| Compound | Space group | Functional | Magnetic moment per atom [μ_B/atom] |
|---|---|---|---|
| Ni<sub>2</sub>InLaO<sub>6</sub> | R3 | WC | 0.08 |
| TiCr<sub>2</sub>MnO<sub>6</sub> | R3 | DFT (PBE) | 0.10 |